When NiB in Pnma is calculated with DFT (PBEsol), the near-Fermi-level density of states (DOS, window half-width ≈ 0.2 eV) is 0.396 states/eV per atom and the ΔE (vs. Cmcm phase) is 4.44 meV per atom.

We ran PET-OMAD-S (machine-learned potential) on VAl in Cmmm (remark: doubtful: it relaxed to a cell whose proportions differ from the given one's by over 8%) and found that its volume is 13.8 Å3/atom.